{"compound": "SnCa2SrBr8", "space_group": "P2/m", "method": "DFT-HSE06", "calculated band gap [eV]": 3.99}
{"compound": "Al3Ga6Mg", "space_group": "P2_1/m", "method": "DFT-r2SCAN", "mean Bader charge (Mg) [e]": 1.54, "mean Bader charge (Ga) [e]": -0.55, "mean Bader charge (Al) [e]": 0.58}
{"compound": "barium cobalt arsenate", "space_group": "P-1", "method": "r²SCAN+U", "electron density of states mass [m_e]": 0.44, "effective density of conduction states at 300 K [per cm³]": 7.4e+18, "distance to the next conduction band of its spin [eV]": 0.40, "hole mass [m_e]": 14, "hole density of states mass [m_e]": 8.9, "effective density of valence states at 300 K [per cm³]": 6.6e+20}
{"compound": "Zr4MgSe8", "space_group": "C2/m", "method": "DFT-r2SCAN", "mean Bader charge (Mg) [e]": 1.68, "mean Bader charge (Zr) [e]": 1.92, "mean Bader charge (Se) [e]": -1.17}
{"compound": "PdZnF4", "space_group": "C2/c", "method": "DFT-r2SCAN", "electron density of states mass [m_e]": 11, "effective density of conduction states at 300 K [per cm³]": 8.8e+20, "distance to the next conduction band of its spin [eV]": 0.00, "hole mass [m_e]": 21, "hole density of states mass [m_e]": 16, "effective density of valence states at 300 K [per cm³]": 1.6e+21}
{"compound": "TlKB2Br8", "space_group": "R-3", "method": "r²SCAN+rVV10", "mean electron mass [electron masses]": 2.20}
{"compound": "Co2MnTi", "space_group": "P4/mmm", "method": "DFT-r2SCAN", "states at the Fermi level per eV per atom of its element (Ti 3d)": 0.27, "states at the Fermi level per eV per atom of its element (Mn 3d)": 0.13, "states at the Fermi level per eV per atom of its element (Co 3d)": 0.091}
{"compound": "BaAuGa", "space_group": "P213", "method": "DFT-r2SCAN", "mean Bader charge (Ba) [e]": 1.26, "mean Bader charge (Au) [e]": -1.28, "mean Bader charge (Ga) [e]": 0.02}